Computed values

trigonal RuCoCu₂Al₆ (P3m1), neutral V_{Cu} (next to 8 Al and 3 Co), 30-atom cell, μ_i = μ_i(pure element); r2SCAN; formation energy 1.42 eV
trigonal BiSb₂Te₃ (P3̄m1), N_{Te} (next to 3 Sb), 1 of 18 replaced; rVV10; theoretical HOMO-LUMO energy gap ΔE_HL 0.000 eV
tetragonal Si₄C (I4₁/amd); LDA (remark: doubtful: it includes the strain energy of another functional's geometry); E_form 0.25 eV per atom
tetragonal MgV₂O₄ (I4₁/amd), Mn_{Mg}, 1 of 4 replaced; r2SCAN (remark: not the ground state); a 5.972 Å; cell length c 8.365 Å; doped-site bond distance d_avg, averaged over the 4 nearest neighbours 2.019 Å; change in average atomic volume 0.993 %
rhombohedral PtNi₃(112̄0) slab (R3̄m), d_slab = 7.8 Å; HSE06; total magnetic moment per atom 0.79 μ_B/atom
ZrNb2N (P4/nmm), (100) surface, 4.9 Å film; MS0; WF 3.36 eV
orthorhombic MgZrCo (Cmcm); EAM (force field) (remark: doubtful: it relaxed to a cell whose proportions differ from the given one's by over 8%); volume per atom 17.9 Å3/atom
ZrTi2Pt4Si4 (Imm2); r2SCAN; volume per atom 15.6 Å3/atom